Simulation summary

Calculations on the reaction Al* + 3 F* + HNMe2(g) → Al vacancy + AlF2(NMe2)(g) + HF(g) at a top Al atom (originally bonded to 5 F) on α-AlF3(11-20) surface (1.39 nm² slab cell) with RPBE//r2SCAN+rVV10 (remark: r2SCAN+rVV10 missed its lab check on which materials etch) yield a net reaction energy per atom removed of 3.16 eV.
Calculations on the reaction Zr* + 4 F* + Ga(NMe2)3(g) → Zr vacancy + ZrF3(NMe2)(g) + GaF(NMe2)2(g) at a top Zr atom (originally bonded to 6 F) on β-ZrF4(100) (1.54 nm² cell) with ωB97M-V//r2SCAN+rVV10 (remark: r2SCAN+rVV10 missed its lab check on which materials etch) yield a net reaction energy per atom removed of 3.94 eV.
Calculations on the reaction Ti* + 4 F* + 2 Hhfac(g) → Ti vacancy + TiF2(hfac)2(g) + 2 HF(g) at a top Ti atom (originally bonded to 4 O and 2 F) on fluorinated anatase TiO2(101), with 10.3 F per nm² (1.16 nm² slab cell) with RPBE//r2SCAN+rVV10 (remark: r2SCAN+rVV10 missed its lab check on which materials etch) yield a net reaction energy per atom removed of 1.98 eV.
Calculations on the reaction Hf* + 4 F* + 3 HI(g) → Hf vacancy + HfFI3(g) + 3 HF(g) at a top Hf atom (originally bonded to 6 F) on HfF4(100) (1.52 nm² cell) with RPBE//r2SCAN+rVV10 (remark: r2SCAN+rVV10 missed its lab check on which materials etch) yield a net reaction energy per atom removed of 1.90 eV.
With ωB97M-V//r2SCAN+rVV10, we obtain for the etch reaction ZnCl2(s) + CH3OH(g) → ZnCl(OCH3)(g) + HCl(g) of bulk ZnCl2 [Pna21] (remark: only r2SCAN+rVV10 has a lab check's verdict) a net reaction energy per atom removed of 2.64 eV.
With rev-vdW-DF2//r2SCAN+rVV10, we obtain for the etch reaction ZnF2(s) + CO(g) → ZnF2(CO)(g) of ZnF2 (bulk) [P42/mnm] (remark: only r2SCAN+rVV10 has a lab check's verdict) a net reaction energy per atom removed of 1.98 eV.
Calculations on the reaction Ru* + 2 Hhfac(g) → Ru(hfac)2(g) + H2(g) at the added Ru atom (originally bonded to 3 Ru) on Ru(0001) surface with an adatom (1.57 nm² slab cell) with r2SCAN+rVV10 (remark: not checked against measurements) yield a net reaction energy per atom removed of 0.29 eV.
With ωB97M-V//r2SCAN+rVV10, we obtain for the reaction Hf* + 4 F* + SiCl4(g) → Hf vacancy + HfF3Cl(g) + SiFCl3(g) at a top Hf atom (originally bonded to 6 F) on a-HfF4 (1.39 nm² slab cell) (remark: r2SCAN+rVV10 missed its lab check on which materials etch; one site of one small amorphous model) a net reaction energy per atom removed of 2.71 eV.